{"compound": "a regular Si atom (as a self-trapping site) near the interface of monoclinic HfO2(001) on amorphous SiO2", "system": "0.6 Å into the amorphous SiO2 from interface 1, at a site bonded to 4 O", "method": "HSE06 hybrid DFT", "remark": "one site in one model; the carrier is trapped on other atoms nearby; this method missed its lab check", "transition level above valence band of monoclinic HfO2 (+2/0) [eV]": 1.14, "transition level below conduction band of monoclinic HfO2 (+2/0) [eV]": 4.54, "transition level above valence band of amorphous SiO2 (+2/0) [eV]": 1.68, "transition level below conduction band of amorphous SiO2 (+2/0) [eV]": 5.79}